DFT results

| Compound | System | Theory | Remark | Result |
|---|---|---|---|---|
| Rh(100) with adsorbed BH2Cl | - | r2SCAN+rVV10//rev-vdW-DF2 | the same calculation in rev-vdW-DF2 missed its lab check; some starts fell apart, so it may be short-lived | surface binding energy of the adsorbate, Eb (negative if bound) -2.54 eV; E_form (ref. BH3(g), HCl(g), H2(g)) -3.49 eV |
| AlCl3 on the Al/Co-terminated (110) surface of CoAl at an initial CH2CHCH2 coverage of 3.3 nm⁻² | slab area 0.91 × 10⁻¹⁴ cm² per cell | r2SCAN+rVV10//rev-vdW-DF2 | the same calculation in rev-vdW-DF2 missed its lab check on clean surfaces; the slab's lower magnetic state isn't used | surface binding energy of the adsorbate, Eb (negative if bound) -2.69 eV |
| H2 adsorbed on the H-precovered (9.6 nm⁻²), Si-terminated (112) surface of tetragonal WSi2 | slab area 1.24 × 10⁻¹⁴ cm² per cell | optB88-vdW//rev-vdW-DF2 | the same calculation in rev-vdW-DF2 missed its lab check on clean surfaces | surface binding energy of the adsorbate, Eb (negative if bound) -0.10 eV; change in adsorption energy relative to the clean surface (positive = weaker binding) -0.02 eV |
| EtSH adsorbed on α-quartz SiO2(0001) with 9.7 F per nm² | molecularly adsorbed at 0.70 per nm² | ωB97M-V//r2SCAN+rVV10 | not checked against measurements | adsorption energy, negative when adsorption is favourable -0.30 eV |
| adsorbed (CH3)2NNH2 on Ru(0001) with preadsorbed PF3 at 2.9 per nm² | slab area 1.02 × 10⁻¹⁴ cm² per cell | RPBE//rev-vdW-DF2 | the same calculation in rev-vdW-DF2 missed its lab check on clean surfaces | surface binding energy of the adsorbate, Eb (negative if bound) -0.58 eV; change in adsorption energy relative to the clean surface (positive = weaker binding) -0.09 eV |
| Mo(CH2CHCHCH2)3 adsorbed on the Mo(110) surface precovered with 11.4 × 10^14 O atoms/cm² | slab area 1.75 × 10⁻¹⁴ cm² per cell | RPBE//rev-vdW-DF2 | the same calculation in rev-vdW-DF2 missed its lab check on clean surfaces; the layer has a lower arrangement that the search missed | surface binding energy of the adsorbate, Eb (negative if bound) -0.15 eV |
| AlEt3 adsorbed on bare MgO(100) | molecularly adsorbed at 0.71 per nm² | RPBE-D3//r2SCAN+rVV10 | not checked against measurements; counts from the monomer, though the vapour can be largely dimers | adsorption energy, negative when adsorption is favourable -2.17 eV |
| Al(N(CH3)2)2(iPr-amd) adsorbed on Al/Cu-terminated θ-CuAl2(101) | iPr-amd: N,N'-diisopropylacetamidinate | rev-vdW-DF2 | this method missed its lab check | surface binding energy of the adsorbate, Eb (negative if bound) -1.98 eV; E_f (vs. Al(s), CH4(g), NH3(g), H2(g)) 6.80 eV |
| Hf(NMe2)4 adsorbed on bare tetragonal W2N(001), of the β-Mo2N type | molecularly adsorbed at 0.68 per nm² | r2SCAN+rVV10 | this method missed its lab check; the surface is metastable, as it has a lower form | adsorption energy, negative when adsorption is favourable -4.88 eV |
| NO on Si(100)-(2×1) where every dimer carries one NH2 on one atom and one H on the other, the NH2 always on the same side of the row | molecularly adsorbed at 0.85 per nm² | HSE06-D3//r2SCAN+rVV10 | not checked against measurements; at best metastable, as a reacted form is lower in r2SCAN+rVV10 | adsorption energy, negative when adsorption is favourable -0.15 eV |
| Mo(CO)6 adsorbed on a bare GaN(10-10) slab | molecularly adsorbed at 1.01 per nm² | HSE06-D3//r2SCAN+rVV10 | not checked against measurements | adsorption energy, negative when adsorption is favourable -2.25 eV |
| BCl3 on the SrO-terminated, hydroxylated tetragonal SrTiO3(001) surface (3.3 nm⁻² OH bridging two Sr atoms, 3.3 nm⁻² lattice OH) | molecularly adsorbed at 0.83 per nm² | HSE06-D3//r2SCAN+rVV10 | not checked against measurements; the real surface's reconstruction is left out; the surface is metastable, as it has a lower form; at best metastable, as a reacted form is lower in r2SCAN+rVV10; a bond of the surface opens | adsorption energy, negative when adsorption is favourable -3.45 eV |